DFT results

| crystal | system | theory | remark | result |
|---|---|---|---|---|
| reaction Ru(dmbd)(CO)3* + O* → Ru(CH3C(CH)C(CH2)CH3)(CO)3* + OH* on Ru(10-15) | dmbd: 2,3-dimethylbutadiene | optB88-vdW//rev-vdW-DF2 | this method puts whole depositions too far uphill | reaction energy (each species adsorbed separately) -1.09 eV |
| amorphous Si4O5N2 | reaction Si-O + H2O → Si-OH + H-O of one molecule with one Si-O bond, at one 1.67 Å bond picked for a low product, with the attacked Si bonded to 3 O and 1 N, and the leaving O to 2 Si at an angle of 91° to the bond | r²SCAN on r²SCAN+rVV10 geometries | the same calculation in r2SCAN+rVV10 missed its lab check on reaction energies; a learned potential made the glass | reaction energy (from the free gas and the empty glass, negative if favourable) -0.97 eV |
| H/Si(110) surface, H-covered everywhere but the reaction site | reaction GeH3* + H* → GeH2* + H2(g) (elimination from an adsorbed fragment; the group's H leaves with the other site's H) at two bonded surface atoms (Si-GeH3 and Si-H), periodic surface cell, 1.25 nm² | rev-vdW-DF2//r²SCAN+rVV10 | not checked against measurements | reaction energy (to the separated products, at the best site found) 1.45 eV |
| the reaction SiH3F* → SiH3* + F* on Si-terminated NbSi2(10-12) | - | rev-vdW-DF2 | not checked against measurements | reaction energy (each species adsorbed separately) -0.07 eV |
| reaction MoH* + H* → Mo* + H2* on Si-terminated hexagonal MoSi2(10-11) | - | RPBE//rev-vdW-DF2 | this method puts whole depositions too far uphill | reaction energy (each species adsorbed separately) 0.51 eV |
| SiH3(ads) → SiH2(ads) + H(ads) on Si-terminated Mo3Si(110) | - | optB88-vdW//rev-vdW-DF2 | not checked against measurements | reaction energy (each species adsorbed separately) 0.10 eV |
| surface reaction CH3N(ads) → CH3(ads) + N(ads) on the Mo/N termination of β-Mo2N(001) | - | optB88-vdW//rev-vdW-DF2 | not checked against measurements | reaction energy (each species adsorbed separately) -0.30 eV |
| loss of one H atom from adsorbed CH3CO to the Ir(111) surface, leaving CH2CO* and H* | - | r²SCAN+rVV10//rev-vdW-DF2 | not checked against measurements | reaction energy (each species adsorbed separately) 0.11 eV |
| the reaction H2* + Cl* → HCl* + H* on Rh(111) precovered with 6.0 I per nm² | 1.01 nm² cell | optB88-vdW//rev-vdW-DF2 | not checked against measurements | reaction energy (each species adsorbed separately) 0.30 eV |
| dissociation of adsorbed SiCl2CH3 to adsorbed CH3 and SiCl2 on Si-terminated TiSi(210) (lattice constants b < c < a) | - | r²SCAN+rVV10//rev-vdW-DF2 | not checked against measurements | reaction energy (each species adsorbed separately) 0.81 eV |
| CH2NH(ads) → CH2N(ads) + H(ads) on Ni-terminated δ-Ni2Si(100) (axes b < a < c) | - | optB88-vdW//rev-vdW-DF2 | not checked against measurements | reaction energy (each species adsorbed separately) 0.23 eV |
| loss of one F atom from adsorbed CFO to the Mo(110) surface, leaving CO* and F* | - | RPBE//rev-vdW-DF2 | not checked against measurements | reaction energy (each species adsorbed separately) -1.35 eV |
| amorphous Si3N4 with 4.3 NH2 and 4.3 NH per nm² | reaction NH2* + HexSH → C6H13S* + NH3 (HexSH = hexanethiol), 1.16 nm² cell | ωB97M-V//r²SCAN+rVV10 | not checked against measurements; its edge-sharing tetrahedra may be unusually reactive; one patch of a glass that a learned potential made; the slab has a lower form | reaction energy (from the separated reactants to the separated products) -0.42 eV |
| CH2NH(ads) → CHNH(ads) + H(ads) on Al-terminated RuAl(100) | - | r²SCAN+rVV10//rev-vdW-DF2 | not checked against measurements | reaction energy (each species adsorbed separately) 0.39 eV |
| OH-terminated amorphous SiO2 (4.1 OH nm⁻²) | reaction O-H* + Mo(NtBu)2(NMe2)2 → O-Mo(NtBu)(NHtBu)(NMe2)2* (Mo(NtBu)2(NMe2)2 = bis(tert-butylimido)bis(dimethylamido)molybdenum), simulation cell cross-section 1.45 nm² | r²SCAN+rVV10 | not checked against measurements; one patch of a glass that a learned potential made; the reference surface relaxed to a lower form; the slab has a lower form | reaction energy (from the separated reactants to the adsorbed products) -1.75 eV |
| 2×1-reconstructed clean Si(001) | reaction AsH3(g) → AsH2* + H* (dissociative adsorption) at neighbouring atoms of two dimers in one row (bare Ge and bare Ge), periodic surface cell, 2.36 nm² | RPBE//r²SCAN+rVV10 | not checked against measurements; a state with two lone dangling bonds may have a lower, spin-polarized form | reaction energy (from the separated reactants to the product) -0.83 eV |
| Ni–CH3N(CH3)CH2C(CH3)O bond cleavage in adsorbed Ni(CH3N(CH3)CH2C(CH3)O) on Ni(111), with both fragments staying adsorbed | - | r²SCAN+rVV10//rev-vdW-DF2 | this method puts whole depositions too far uphill | reaction energy (each species adsorbed separately) 0.16 eV |
| the reaction Si2H6* + Cl* → SiH3SiH2* + HCl* on Si-terminated NiSi2(111) | - | optB88-vdW//rev-vdW-DF2 | not checked against measurements | reaction energy (each species adsorbed separately) 0.70 eV |
| Al(CH3)2* + TiCl4* -> Al(CH3)2Cl* + TiCl3* on Al-terminated Al3Ti (110) | - | rev-vdW-DF2 | this method puts whole depositions too far uphill; an adsorbate has partly split | reaction energy (each species adsorbed separately) 0.46 eV |
| OH-terminated amorphous HfO2 (6.7 OH nm⁻²) | reaction O-H* + HfCp(NMe2)3 → O-Hf(C5H5)(NMe2)2* + HNMe2 (HfCp(NMe2)3 = (cyclopentadienyl)tris(dimethylamido)hafnium) at a full inhibitor layer of butylamine (bound by BuNH2 + OH* → C4H10N* + H2O; 4.2 per nm²), less one molecule per cell,, simulation cell cross-section 1.19 nm² | ωB97M-V//r²SCAN+rVV10 | not checked against measurements; a surface atom is drawn up, over an unknown barrier; one patch of a glass that a learned potential made; the separated products may be too high | reaction energy (from the separated reactants to the separated products) 0.09 eV |
| bare C54-TiSi2(001) | reaction [CH3O]* + Ru(tmm)(CO)3 → [CH3O]Ru(tmm)(CO)2* + CO (Ru(tmm)(CO)3 = tricarbonyl(trimethylenemethane)ruthenium) at a full inhibitor layer of trimethoxy(propyl)silane (bound by Si(nPr)(OMe)3 → SiC5H13O2* + CH3O*; 1.3 per nm²), 1.57 nm² cell | r²SCAN+rVV10 | not checked against measurements; other bonds change too; the separated products may be too high; the slab has a lower form | reaction energy (from the separated reactants to the separated products) 1.18 eV |
| reaction AlH(N(CH3)2)2* → AlH(N(CH3)2)* + N(CH3)2* on Al/Rh-terminated RhAl(110) | - | optB88-vdW//rev-vdW-DF2 | this method puts whole depositions too far uphill | reaction energy (each species adsorbed separately) 0.70 eV |
| model native oxide of W: a-WO3, 4.1 OH nm⁻² | reaction O-H* + Hf(NMe2)4 → O-Hf(NMe2)3* + HNMe2 (Hf(NMe2)4 = tetrakis(dimethylamido)hafnium) at a full inhibitor layer of trimethoxy(propyl)silane (bound by Si(nPr)(OMe)3 + H* → SiC5H13O2* + CH4O; 2.0 per nm²), simulation cell cross-section 1.46 nm² | r²SCAN+rVV10 | not checked against measurements; one patch of a glass that a learned potential made | reaction energy (from the separated reactants to the separated products) -0.81 eV |
| amorphous TiO2 with 4.1 OH per nm² | reaction O-[C6H11]* + Ru(EtCp)2 → O-Ru(EtCp)* + [C6H11]EtCp (Ru(EtCp)2 = bis(ethylcyclopentadienyl)ruthenium) at a full inhibitor layer of 3-hexyne (bound by hexyne + H* → C6H11*; 2.7 per nm²), 1.46 nm² cell | optB88-vdW//r²SCAN+rVV10 | not checked against measurements; one patch of a glass that a learned potential made; the separated products may be too high | reaction energy (from the separated reactants to the separated products) 1.81 eV |